Simulation summary

Within HSE06 on r2SCAN geometries, an O atom (bonded to 2 In and 1 Ga; 3.58 Å from the defect) at interstitial H (charge -1; as a hydroxyl; nearest metals Ga at 2.5 Å, Ga at 2.7 Å, In at 2.8 Å, Ga at 3.2 Å and Zn at 3.2 Å) in non-crystalline InGaZnO4 (remark: such values missed their lab check; a learned potential made the glass; it may ionize in a larger cell; metals trap two of the electrons, and in HSE06 such forms are almost never as stable as charge +1; includes a lasting rearrangement of the glass) is found to have an oxygen-17 quadrupolar coupling C_Q of 5.63 MHz.